Computed values

SrIn2I4 in C2/m, (100) surface, 12.2 Å film / HSE / average nearest-neighbour interatomic distance 3.257 Å / slab thickness between the outermost nuclei 10.63 Å / shortest interatomic distance 3.241 Å
Mg2MnIBr5 in Cm / rVV10 / K0 21 GPa
FeAuSb4 in P2_1/c, #14 / HSE / calculated electronic band gap 0.00 eV
SrCa2Zn2Ga2 in R-3m, #166, neutral Zn monovacancy, 28-atom cell / r²SCAN / average nearest-neighbor outward relaxation at the defect site 0.166 Å / max. displacement of host atoms 0.209 Å
Y2FeAl6 in Fm-3m / r²SCAN (remark: doubtful) / density of states N(E) averaged over approximately EF ± 0.4 eV 0.367 states/eV per atom / spin polarisation in the vicinity of the Fermi level -32.14 % / GH 35.40 GPa / Young's modulus (Voigt–Reuss–Hill average) 93.32 GPa / elastic constant C11 201.3 GPa / elastic constant C12 27.63 GPa
InAl2AsSb2 in Imm2, #44, (100) surface, 10.8 Å film / HSE / calculated electronic band gap 1.35 eV
Pt2AgZn2 in P4/mbm, #127, (100) surface, 11.0 Å film / r²SCAN / average nearest-neighbour interatomic distance 2.594 Å / slab thickness between the outermost nuclei 9.491 Å / shortest interatomic distance 2.535 Å
MgTi2Pt2CuZn2 in P-4m2, #115, neutral Pt monovacancy (8-fold site), 32-atom cell, from the pure elements / optB88-vdW (remark: doubtful: it includes the strain energy of another functional's geometry) / E_f 3.11 eV
rutile-type silicon(IV) oxide, Se replacing Si, 1 in 8 / r2SCAN+D3(BJ)-ATM / substitutional energy 9.73 eV
Ag5Al4 in I4/mmm, #139, (100) surface, 8.7 Å film / r²SCAN (remark: doubtful) / electron work function 4.27 eV
Cu3Sn in P6_3/mmc, #194 / DFT-LDA / density of states N(E) averaged over approximately EF ± 0.2 eV 0.258 states/eV per atom
AuIn2 in Fm-3m, Ag substituting for In, 1 in 16 / HSE / density of states N(E) averaged over approximately EF ± 0.4 eV 0.299 states/eV per atom